[transition-state theory on rev-vdW-DF2//r2SCAN+rVV10] TiN(100) (clean surface), reaction [C6H6N]* + WOCl4 → Cl* + [C6H6N]WOCl3 at a full inhibitor layer of aniline (bound by aniline → C6H6N* + ½ H2; 4.5 per nm²), 1.78 nm² cell, gas at 10 Pa (remark: not checked against measurements; from a constrained structure, not a true saddle; in the adsorbed product the ligand only bridges to the surface; other bonds change too; the top may be a constrained point on the way into the layer; with estimated vibrations): log10(k_rev/s⁻¹) at 400 °C = 4.6
[transition-state theory on rev-vdW-DF2//r2SCAN+rVV10] bare copper(111), reaction AlH3(NMe3) → AlH3* + NMe3* (AlH3(NMe3) = trihydrido(trimethylamine)aluminium) at a full inhibitor layer of aniline (bound by aniline → C6H6N* + ½ H2; 5.4 per nm²), 1.48 nm² cell, gas at 10 Pa (remark: not checked against measurements; a surface atom is drawn up, over an unknown barrier; an inhibitor lifts off the surface, over an unknown barrier; from a constrained structure, not a true saddle; includes a rearrangement of the surface; other bonds change too; with estimated vibrations): Arrhenius activation energy referenced to the adsorbed state at 250 °C = 2.23 eV, log10 of the first-order rate constant for reaction of the adsorbed species, in s⁻¹, at 250 °C = -9.2, log10 γ (γ = reaction probability per collision) at 250 °C = -23.7
[transition-state theory on ωB97M-V//r2SCAN+rVV10] a-MoO3 surface (4.1 OH nm⁻²) representing the native oxide of molybdenum, reaction C4H10O3P* + H2 → BuPO3H2 + H* at a full inhibitor layer of butylphosphonic acid (bound by BuPO3H2 + OH* → PC4H10O3* + H2O; 3.4 per nm²), 1.46 nm² cell, gas at 10 Pa (remark: r2SCAN+rVV10 missed its lab check on layers' densities and losses; an upper limit; from a constrained structure, not a true saddle; one patch of a glass that a learned potential made; the reference surface relaxed to a lower form; with estimated vibrations): log10 of the net rate per site in s⁻¹ at 150 °C, ignoring competing reactions = -17.4, log10 of the net rate per site in s⁻¹ at 250 °C, ignoring competing reactions = -13.4, log10 of the net rate per site in s⁻¹ at 350 °C, ignoring competing reactions = -10.6, log10 of the net rate per site in s⁻¹ at 450 °C, ignoring competing reactions = -8.5
[optB88-vdW//r2SCAN+rVV10] methyl-terminated amorphous SiO2 with residual OH (2.8 Si-CH3 and 1.4 OH per nm²), a model of SiOCH, reaction O-H* + Ir(MeCp)(chd) → O-Ir(MeCp)(chd·H)* (Ir(MeCp)(chd) = (1,3-cyclohexadiene)(methylcyclopentadienyl)iridium) at a full inhibitor layer of (dimethylamino)trimethylsilane (bound by SiMe3(NMe2) + H* → SiC3H9* + C2H7N; 0.7 per nm²), 1.45 nm² cell (remark: not checked against measurements; one patch of a glass that a learned potential made; the slab may have a lower form): ΔE_TS (vs. separated reactants) = 0.92 eV, activation energy from the adsorbed state = 1.81 eV, change in transition-state energy due to the inhibitor (inhibited − uninhibited, most favorable site on each) = 0.64 eV, ΔE_rxn (separated reactants → adsorbed products) = -0.36 eV
[transition-state theory on optB88-vdW//r2SCAN+rVV10] bare ruthenium(0001), reaction [C9H15N2]* + Hf(NMe2)4 → NMe2* + [C9H15N2]Hf(NMe2)3* (Hf(NMe2)4 = tetrakis(dimethylamido)hafnium) at a full inhibitor layer of 1,3-diisopropylimidazol-2-ylidene (bound by IiPr → C9H15N2* + ½ H2; 1.9 per nm²), 1.57 nm² cell, gas at 10 Pa (remark: not checked against measurements; from a constrained structure, not a true saddle; the final products' energy is unknown; with estimated vibrations): log10 of the net rate per site in s⁻¹ at 150 °C, ignoring competing reactions = -47.0, log10 of the net rate per site in s⁻¹ at 250 °C, ignoring competing reactions = -39.3, log10 of the net rate per site in s⁻¹ at 350 °C, ignoring competing reactions = -34.0
[HSE06-D3(BJ)//r2SCAN+rVV10] hydroxylated m-HfO2(-111) (2.3 terminal OH/nm², 2.3 bridging OH/nm²), reaction O-H* + MoF6 → O-MoF5* + HF (with that O pulled off the surface), 1.31 nm² cell (remark: not checked against measurements): overall energy change of reaction from isolated reactants to isolated products = -2.93 eV
[transition-state theory on HSE06-D3(BJ)//r2SCAN+rVV10] amorphous TiO2 with 4.1 OH per nm², carrying the product of Mo(C6H6)2 → Mo(C6H6)* + C6H6, reaction Mo(C6H6)* + H2 → Mo(H2)* + C6H6 (with the co-reactant's H-H bond parted), 1.46 nm² cell, gas at 10 Pa (remark: not checked against measurements; a lower path may exist; a spin crossing wasn't calculated; one patch of a glass that a learned potential made; the precursor's own reaction is doubtful): Arrhenius activation energy referenced to the adsorbed state at 250 °C = 1.21 eV, log10 of the first-order rate constant for reaction of the adsorbed species, in s⁻¹, at 250 °C = 1.3, log10 γ (γ = reaction probability per collision) at 250 °C = -12.3
[transition-state theory on rev-vdW-DF2//r2SCAN+rVV10] bare cobalt(0001), bis(cyclopentadienyl)dimethylhafnium adsorbed, 0.84 nm² cell, gas at 10 Pa (remark: this method missed its lab check on desorption): log10 of the equilibrium fractional coverage of the molecular (non-dissociated) precursor state at 250 °C, ignoring its reactions = -5.1
[transition-state theory on r2SCAN+rVV10] W(110)-(2×1)-O (0.5 ML, threefold hollow sites), tricarbonyl(trimethylenemethane)ruthenium adsorbed, 1.13 nm² cell (remark: not checked against measurements; a bond of the adsorbed molecule is much longer than in the gas; a lower, reacted state exists): Arrhenius E_des for intact molecular desorption at 250 °C = 1.13 eV, log₁₀ of the Arrhenius prefactor for desorption of the intact molecule, in s⁻¹, at 250 °C = 19.5, log10[k_des,mol (s⁻¹)] at 150 °C = 6.1, log10[k_des,mol (s⁻¹)] at 250 °C = 8.7, log10[k_des,mol (s⁻¹)] at 350 °C = 10.4, log10[k_des,mol (s⁻¹)] at 450 °C = 11.6
[transition-state theory on r2SCAN+rVV10] a-Si3N4 with 4.3 NH2/nm² and 4.3 NH/nm², tetrakis(dimethylamido)hafnium adsorbed on a full inhibitor layer of octylphosphonic acid (bound by OctPO3H2 + NH2* → PC8H18O3* + NH3; 4.3 per nm²), less one molecule per cell,, 1.16 nm² cell (remark: not checked against measurements; one patch of a glass that a learned potential made; the reference layer relaxed to a lower form; the slab has a lower form; with estimated vibrations): log10[k_des,mol (s⁻¹)] at 150 °C = 12.5
[transition-state theory on rev-vdW-DF2//r2SCAN+rVV10] wurtzite CoO(0001) with 5.7 bridging OH per nm² (a model of cobalt's native oxide), carrying the product of Ru(dmbd)(CO)3 → Ru(dmbd)(CO)2* + CO, reaction Ru(dmbd)(CO)2* + H2 → RuH(CO)2(dmbd·H)*, 1.40 nm² cell, gas at 10 Pa (remark: not checked against measurements; this method nearly closes the oxide's gap): log10 of the first-order rate constant for reaction of the adsorbed species, in s⁻¹, at 250 °C = -3.2
[transition-state theory on rev-vdW-DF2//r2SCAN+rVV10] hydroxylated monoclinic ZrO2(-111), with 4.5 bridging OH per nm², tricarbonyl(cycloheptatriene)molybdenum adsorbed, 1.33 nm² cell (remark: not checked against measurements; a lower, reacted state exists; includes a rearrangement of the surface): Arrhenius E_des for intact molecular desorption at 250 °C = 0.75 eV, log10[k_des,mol (s⁻¹)] at 150 °C = 9.6, log10[k_des,mol (s⁻¹)] at 250 °C = 11.3, log10[k_des,mol (s⁻¹)] at 350 °C = 12.5
[transition-state theory on r2SCAN+rVV10] amorphous Al2O3 with 7.2 OH per 100 Å² of surface, bis(acetylacetonato)dicarbonylruthenium adsorbed, 2.22 nm² cell, gas at 10 Pa (remark: not checked against measurements; one patch of a glass that a learned potential made; the slab has a lower form): log10 of the equilibrium fractional coverage of the molecular (non-dissociated) precursor state at 250 °C, ignoring its reactions = -3.6
[transition-state theory on optB88-vdW//r2SCAN+rVV10] Ge(100)-(2×1), with one H on each dimer atom, reaction PCl3 → PCl2* + Cl*, 1.28 nm² cell, gas at 10 Pa (remark: r2SCAN+rVV10 missed its lab check on sticking probabilities; a structure isn't fully relaxed; an approximate top, which may be no true saddle; other bonds change too; the saddle may be that of another motion): log10 of the first-order rate constant for reaction of the adsorbed species, in s⁻¹, at 250 °C = 0.2
[optB88-vdW//r2SCAN+rVV10] GaN(0001), with OH on three in four of the top Ga atoms and H2O on the rest, reaction MoCl5 → MoCl5* (in which the surface's O-H bond parts), 1.05 nm² cell (remark: r2SCAN+rVV10 missed its lab check on barriers; from a constrained structure, not a true saddle; the polar slab has an unscreened field; the slab has a lower form): ΔE_TS (vs. separated reactants) = -0.56 eV
[transition-state theory on ωB97M-V//r2SCAN+rVV10] amorphous Ta2O5 with adsorbed O-MoH(C5H5)2* (OH density 4.7 per nm²) from the reaction of molybdenocene dihydride with O-H* that releases H2, reaction MoH(C5H5)2* + H2 → MoH2(C5H5)* + CpH, 1.27 nm² cell, gas at 10 Pa (remark: not checked against measurements; one patch of a glass that a learned potential made; the precursor's own reaction is doubtful; the slab has a lower form): log10 of the net rate per site in s⁻¹ at 150 °C, ignoring competing reactions = -25.3, log10 of the net rate per site in s⁻¹ at 250 °C, ignoring competing reactions = -20.0, log10 of the net rate per site in s⁻¹ at 350 °C, ignoring competing reactions = -16.3, log10 of the net rate per site in s⁻¹ at 450 °C, ignoring competing reactions = -13.7
[transition-state theory on rev-vdW-DF2//r2SCAN+rVV10] bare C54 TiSi2(001) surface, reaction Mo(PhEt)2 → C16H19Mo* + H* (by C-H scission; Mo(PhEt)2 = bis(ethylbenzene)molybdenum), 1.57 nm² cell, gas at 10 Pa (remark: this method missed its lab check on sticking probabilities; a higher saddle may lie on the way; a structure isn't fully relaxed; assumes that the H is carried off; crowded by its periodic images; the adsorbed molecule has a nearly broken bond; the slab has a lower form): log10 of the net rate per site in s⁻¹ at 150 °C, ignoring competing reactions = 4.2, log10 of the net rate per site in s⁻¹ at 250 °C, ignoring competing reactions = 4.1, log10 of the net rate per site in s⁻¹ at 350 °C, ignoring competing reactions = 4.1, log10 of the net rate per site in s⁻¹ at 450 °C, ignoring competing reactions = 4.0
[rev-vdW-DF2//r2SCAN+rVV10] Mo(110)-(2×1)-O (0.5 ML, threefold hollow sites), reaction MoO2Cl2 → MoO2Cl* + Cl* at a full inhibitor layer of (dimethylamino)trimethylsilane (bound by SiMe3(NMe2) → SiC3H9* + C2H6N*; 1.1 per nm²), 1.82 nm² cell (remark: not checked against measurements; from a constrained structure, not a true saddle; the inhibitors move aside, over an unknown barrier): ΔE_TS (vs. separated reactants) = -1.94 eV, activation energy from the adsorbed state = 0.15 eV, change in transition-state energy due to the inhibitor (inhibited − uninhibited, most favorable site on each) = -0.24 eV
[transition-state theory on optB88-vdW//r2SCAN+rVV10] disordered RuO2 adlayer on Ru(0001) with surface OH coverage of 3.8 per nm² (model of native RuOx on Ru), reaction O-H* + Ru(EtCp)2 → O-Ru(EtCp)* + EtCpH (Ru(EtCp)2 = bis(ethylcyclopentadienyl)ruthenium) at a full inhibitor layer of bis(dimethylamino)dimethylsilane (bound by SiMe2(NMe2)2 + H* → SiC4H12N* + C2H7N; 1.9 per nm²), less one molecule per cell,, 1.57 nm² cell, gas at 10 Pa (remark: not checked against measurements; its electronic state is in doubt; one patch of a glass that a learned potential made; with estimated vibrations): Arrhenius activation energy referenced to the adsorbed state at 250 °C = 1.45 eV, log10 of the first-order rate constant for reaction of the adsorbed species, in s⁻¹, at 250 °C = -1.3, log10(k_rev/s⁻¹) at 250 °C = 9.7, log10 γ (γ = reaction probability per collision) at 250 °C = -9.2